First-principles data

The reaction O-[C3H9Si]* + AlMe2(OiPr) → O-AlMe(OiPr)* + [C3H9Si]Me (AlMe2(OiPr) = isopropoxodimethylaluminium) at a full inhibitor layer of (dimethylamino)trimethylsilane (bound by SiMe3(NMe2) + H* → SiC3H9* + C2H7N; 2.8 per nm²) on amorphous SiO2 with 4.1 OH per nm² (1.45 nm² cell) was studied in r2SCAN+rVV10 (remark: one patch of a glass that a learned potential made; the slab has a lower form), where its d(Si–C) of the reacting pair at the TS equals 2.52 Å, its d(Al–O) of the reacting pair at the TS equals 1.88 Å, its d(Si–O) of the reacting pair at the TS equals 2.10 Å and its d(Al–C) of the reacting pair at the TS equals 2.03 Å.